HSE06 predicts that K2BaSnI6 (R3) (at 1 GPa) has a theoretical energy gap of 3.62 eV.
r2SCAN predicts that CoSn$_2$ (I4/mcm, No. 140) (+3% strain along [100], no Poisson relaxation) has a theoretical energy gap of 0.00 eV.